DFT results

We ran r2SCAN on bixbyite Al2O3 (space group Ia-3) and found that its ρ_calc is 3.869 g/cm3, its average nearest-neighbor distance is 1.857 Å, its lattice parameter a is 8.880 Å and its average distance from the Al site to its 6 nearest neighbors is 1.915 Å. In experiments on Al2O3 (α, R-3c), the density is 3.97 g/cm³ (theoretical density).
When In₃Sb (space group Pmm2) is calculated with PBE, the ρ_calc is 6.997 g/cm3, the average nearest-neighbor distance is 3.255 Å, the lattice parameter a is 3.256 Å, the unit cell dimension b is 5.560 Å and the average distance from the In site to its 12 nearest neighbors is 3.405 Å.